Calculated properties

| Crystal | Space group | Theory | Result |
|---|---|---|---|
| NaBiF4 | P4/mmm | SevenNet-l3i5 (machine-learned potential) | elastic constant C44 13.97 GPa; Poisson's ratio (Hill average) 0.300; longitudinal speed of sound in a polycrystal 3.997 km/s; transverse speed of sound in a polycrystal 2.136 km/s; elastic Debye temperature 290.4 K |
| Ti4W | I4/m | SevenNet-l3i5 (machine-learned potential) | elastic constant C44 23.38 GPa; Poisson's ratio (Hill average) 0.422; longitudinal speed of sound in a polycrystal 4.821 km/s; transverse speed of sound in a polycrystal 1.772 km/s; elastic Debye temperature 235.0 K |
| ZnSiN2 | I-42d | SevenNet-l3i5 (machine-learned potential) | elastic constant C44 159.8 GPa; Poisson's ratio (Hill average) 0.281; longitudinal speed of sound in a polycrystal 8.591 km/s; transverse speed of sound in a polycrystal 4.742 km/s; elastic Debye temperature 718.2 K |
| LaTi2MgC | P4/mmm | PET-OMat-S (machine-learned potential) | elastic constant C44 20.40 GPa; Poisson's ratio (Hill average) 0.298; longitudinal speed of sound in a polycrystal 5.348 km/s; transverse speed of sound in a polycrystal 2.870 km/s; elastic Debye temperature 353.0 K |
| CaWS4 | I41/a | SevenNet-0+D3(BJ) (machine-learned potential) | elastic constant C44 10.06 GPa; highest zone-centre vibration of the computed cell 479.1 cm⁻¹; Poisson's ratio (Hill average) 0.371; longitudinal speed of sound in a polycrystal 3.563 km/s; transverse speed of sound in a polycrystal 1.615 km/s; elastic Debye temperature 189.9 K |
| NbVCN | P-6m2 | PET-OMat-S (machine-learned potential) | elastic constant C44 164.2 GPa; Poisson's ratio (Hill average) 0.269; longitudinal speed of sound in a polycrystal 8.364 km/s; transverse speed of sound in a polycrystal 4.703 km/s; elastic Debye temperature 714.2 K |
| Cu3Ag3Al2 | P-62m | PET-OMAD-S (machine-learned potential) | elastic constant C44 48.57 GPa; Poisson's ratio (Hill average) 0.307; longitudinal speed of sound in a polycrystal 4.738 km/s; transverse speed of sound in a polycrystal 2.498 km/s; elastic Debye temperature 342.9 K |
| PtAl4 | R-3m | SevenNet-l3i5 (machine-learned potential) | elastic constant C44 19.93 GPa; Poisson's ratio (Hill average) 0.404; longitudinal speed of sound in a polycrystal 4.420 km/s; transverse speed of sound in a polycrystal 1.775 km/s; elastic Debye temperature 238.8 K |